{"formula": "(10-10)-oriented intermetallic MgScGa surface", "sg": "P6_3/mmc", "case": "16.4 Å thick film", "xc": "hybrid DFT (HSE06)", "remark": "doubtful: it includes the strain energy of another functional's geometry", "surface energy [J/m2]": 1.69}
{"formula": "intermetallic CoPt3", "sg": "Pm-3m", "xc": "DFT (r2SCAN)", "lattice constant a [Å]": 3.870, "density [g/cm³]": 18.46, "mean distance to the nearest neighbour [Å]": 2.737, "shortest distance between two atoms [Å]": 2.737, "observed": "a = 3.831 Å (ordered Cu3Au type)"}
{"formula": "(110)-oriented intermetallic AgCu2Al surface", "sg": "P4mm", "case": "6.5 Å thick film", "xc": "DFT (LDA)", "remark": "doubtful: it includes the strain energy of another functional's geometry", "surface energy [J/m2]": 1.42}
{"formula": "Zr4GeSi", "sg": "P4/mcc", "case": "(101) surface, 4.1 Å film", "xc": "DFT (PBEsol)", "density of states within about 0.2 eV of the Fermi level [states/eV per atom]": 1.050}
{"formula": "Ti4Co3", "sg": "R-3", "case": "Sc substituting for Ti (next to 7 Co and 7 Ti), 1 in 16", "xc": "DFT (r2SCAN)", "lattice constant a [Å]": 11.37, "lattice constant c [Å]": 5.227, "mean distance from the doped site to its 14 nearest neighbours [Å]": 2.843, "change in volume per atom [%]": 0.959}
{"formula": "intermetallic HfZrWIr", "sg": "F-43m", "xc": "r2SCAN+SOC", "density of states within about 0.4 eV of the Fermi level [states/eV per atom]": 0.758}
{"formula": "HfTi4Mo3Si8 (hafnium titanium molybdenum silicide)", "sg": "Pmm2", "xc": "WC", "density of states within about 0.4 eV of the Fermi level [states/eV per atom]": 0.575}
{"formula": "Ga8S8Te3Se", "sg": "Pmm2", "xc": "DFT (r2SCAN)", "volume [Å³/atom]": 25.7}
{"formula": "NbCr2Se6 (niobium chromium selenide)", "sg": "C2/m", "case": "nanosheet, layer count 2", "xc": "DFT (r2SCAN)", "net magnetic moment [μB/atom]": 0.58}
{"formula": "SrCu2Se2 (strontium copper selenide)", "sg": "P-3m1", "xc": "WC", "remark": "doubtful: it includes the strain energy of another functional's geometry", "formation energy [eV/atom]": -0.83}
{"formula": "MgZn3Se2S2", "sg": "Cmm2", "xc": "B1WC", "volume [Å³/atom]": 21.5}
{"formula": "(001)-oriented Ta2WGe3Si3 surface", "sg": "C2", "case": "19.8 Å thick film", "xc": "r2SCAN+D3(BJ)", "density of states within about 0.2 eV of the Fermi level [states/eV per atom]": 0.441}
{"formula": "(110)-oriented intermetallic CrIr surface", "sg": "P4/mmm", "case": "16.8 Å thick film", "xc": "DFT (r2SCAN)", "remark": "doubtful: the cells may be in different spin or electronic states, so their differences needn't come from the stated change", "density of states within about 0.2 eV of the Fermi level [states/eV per atom]": 0.947}
{"formula": "In6Al2P5As3", "sg": "P1", "case": "neutral In vacancy (site 2 of 6), 32-atom supercell", "xc": "DFT (LDA)", "remark": "doubtful", "net spin moment of the cell [μB]": 1.05}
{"formula": "(110)-oriented intermetallic Ni3Cu7 surface", "sg": "C2/m", "case": "10.2 Å thick film", "xc": "DFT (r2SCAN)", "density of states within about 0.2 eV of the Fermi level [states/eV per atom]": 0.701}
{"formula": "YMnSi (yttrium manganese silicide)", "sg": "Pnma", "case": "neutral Mn self-interstitial, 24-atom supercell", "xc": "DFT (r2SCAN)", "density of states within about 0.4 eV of the Fermi level [states/eV per atom]": 0.587, "spin polarisation near the Fermi level [%]": -7.16, "net spin moment of the cell [μB]": 4.013, "largest spin moment on one atom [μB]": 3.825}
{"formula": "intermetallic ZrNbTaAu2", "sg": "Cmcm", "xc": "PET-MAD-S 1.6 (machine-learned potential)", "formation energy [eV/atom]": -0.30}
{"formula": "(11-20)-oriented Ti4GaGeN2 surface", "sg": "P-6m2", "case": "7.5 Å thick film", "xc": "DFT (PBEsol)", "density of states within about 0.2 eV of the Fermi level [states/eV per atom]": 0.590}
{"formula": "FrCuO", "sg": "Cmcm", "case": "(100) surface, 15.2 Å film", "xc": "DFT (r2SCAN)", "electron affinity [eV]": 1.41}
{"formula": "ScInN2 (scandium indium nitride)", "sg": "Pmma", "xc": "LAK", "remark": "doubtful: it includes the strain energy of another functional's geometry", "formation energy [eV/atom]": -1.00}
{"formula": "(001)-oriented intermetallic Mn2Ni4Zn3 surface", "sg": "C2/m", "case": "7.4 Å thick film", "xc": "AM05", "density of states within about 0.2 eV of the Fermi level [states/eV per atom]": 0.660, "spin polarisation near the Fermi level [%]": -23.31, "largest spin moment on one atom [μB]": 3.013}
{"formula": "LaNiN (lanthanum nickel nitride)", "sg": "P4_2/mmc", "case": "P-on-N substitution, 1-in-8 replacement", "xc": "DFT (PBEsol)", "substitution energy [eV]": 1.30}
{"formula": "CuGaBr4 (copper gallium bromide)", "sg": "I-4", "case": "neutral Ga-on-Cu antisite, 30-atom supercell", "xc": "hybrid DFT (HSE06)", "mean outward shift of the defect site's first shell of neighbours [Å]": 0.510, "largest shift of a host atom [Å]": 0.526}
{"formula": "intermetallic HoCuPb", "sg": "P6_3mc", "xc": "DFT (PBEsol)", "remark": "doubtful", "density of states within about 0.2 eV of the Fermi level [states/eV per atom]": 1.335}
{"formula": "(11-20)-oriented Mo4InGeC2 surface", "sg": "P-6m2", "case": "6.2 Å thick film", "xc": "DFT (PBEsol)", "calculated band gap [eV]": 0.00}
{"formula": "Sc2SbSe", "sg": "Pnma", "case": "Mo-on-Sb substitution, 1-in-8 replacement", "xc": "hybrid DFT (HSE06)", "substitution energy [eV]": 4.79}
{"formula": "ZrTiSn2Se8 (zirconium titanium tin selenide)", "sg": "P3m1", "case": "Pb-on-Sn substitution (site 2 of 2), 1-in-6 replacement", "xc": "r2SCAN+rVV10", "substitution energy [eV]": 1.10}
{"formula": "Mg8Ag6Sn", "case": "(10-11) film, about 13 Å thick (on the ordered crystal's own axes)", "xc": "hybrid DFT (HSE06)", "work function [eV]": 3.99}
{"formula": "HfRuSi", "sg": "Pnma", "xc": "mBEEF", "remark": "doubtful: it includes the strain energy of another functional's geometry", "formation energy [eV/atom]": -0.92}
{"formula": "(010)-oriented Pb5SSe2Te2 surface", "sg": "C2/m", "case": "6.6 Å thick film", "xc": "DFT (PBEsol)", "work function [eV]": 4.34}
{"formula": "Mg2SnGe2O8", "sg": "C2/m", "xc": "MACE-MPA-0+D3(BJ) (machine-learned potential)", "remark": "doubtful: the cell and its end members may not have kept one structure", "energy of mixing from Mg2Ge3O8 and Mg2Sn3O8 in the C2/m structure [meV/atom]": 23.18}
{"formula": "Ta5Mo2", "sg": "I4/mmm", "xc": "PBEsol+DMFT", "largest lasting moment of a d shell in the paramagnet [μB]": 0.126, "largest instantaneous moment of a d shell [μB]": 1.726, "mass enhancement of the quasiparticles": 1.035}